{"formula": "wurtzite GaN", "sg": "P63mc", "case": "Mg on Ga's site next to a vacancy of Ga, charge -1, spin 3/2, about C1 symmetry", "xc": "r2SCAN on HSE06 geometries", "total spin-up minus spin-down population of the Ga atoms [electrons]": -0.05, "total spin-up minus spin-down population of the Mg atoms [electrons]": 0.00, "total spin-up minus spin-down population of the N atoms [electrons]": 3.04}